DFT results

Formula  System  Theory  Remark  Bader charge of the reacting O atom at the transition state [e]  Bader charge of the reacting Si atom at the transition state [e]  Bader charge of the reacting N atom at the transition state [e]
(101) surface of α-cristobalite SiO2 with 4.9 Q³ silanols per nm²  reaction O-SiH3* + Me2NNH2 → O-SiH2(NHNMe2)* + H2 (co-reactant's ligand exchange; following O-H* + SiH3(NiPr2) → O-SiH3* + HNiPr2; the grafted Si is bonded to one O of the surface), computational cell spanning 1.63 nm^2  r2SCAN+rVV10  charges from the smooth valence density  -1.47  2.85  -1.16